compound, space group, system, theory, remark, result
Rh3NiAl6, "Amm2, orthorhombic", at 12 GPa, PBEsol, -, cell volume per atom 12.6 Å^3/atom
ZrHf2N, "P4/nmm, tetragonal", -, r2SCAN, -, enthalpy of formation -0.97 eV per atom
Rb2AlGaS4, "C2, monoclinic", -, LDA, -, cell volume per atom 29.6 Å^3/atom
CsBiCl6, "R-3m, rhombohedral", -, PBE0, -, calculated minimum direct energy gap 2.711 eV
C4H6N4O3S2, P-1, at 2 GPa, r2SCAN+D3(BJ), doubtful: the cell isn't fully relaxed, hole eff. mass (directional harmonic avg.) 4.910 m₀
MgTiFe4, "F-43m, cubic", +1% uniaxial strain along [111], PBEsol, doubtful, unit-cell edge length a 6.685 Å; volumetric mass density 6.573 g/cm^3; average nearest-neighbor distance ⟨d_NN⟩ 2.489 Å; shortest Mg–neighbor distance in the first coordination shell 2.760 Å; d_max from Mg to its first coordination shell 2.912 Å; average lateral strain -0.234 %
Co5GaC2, "Immm, orthorhombic", -0.5% biaxial strain in the (001) plane, PBEsol, -, d_max from C to its first coordination shell 2.158 Å; ε_zz (z normal to the (001) plane) 0.627 %
RbK4LiAs2, R-3m, -, HSE06, -, volumetric mass density 2.482 g/cm^3; average nearest-neighbor distance ⟨d_NN⟩ 3.090 Å; unit-cell edge length a 5.752 Å; unit-cell edge length c 27.93 Å; mean bond length between the Li site and its 2 nearest neighbours 2.444 Å
CoPdS2, "P-6m2, hexagonal", -, r2SCAN+rVV10, -, N(E) within ~0.2 eV of E_F 0.627 states/eV per atom; Fermi velocity averaged over the Fermi surface 3.568 10⁵ m/s
CsAg2PS4, "I-42m, tetragonal", -, r2SCAN+D3(BJ), -, enthalpy of formation -0.62 eV per atom
NiAu2, "Cmmm, orthorhombic", -, PBEsol, doubtful: two programs disagree under PBEsol, N(E) within ~0.2 eV of E_F 0.978 states/eV per atom
C26H16O2, "P2/c, monoclinic", -, rVV10, -, cell volume per atom 9.3 Å^3/atom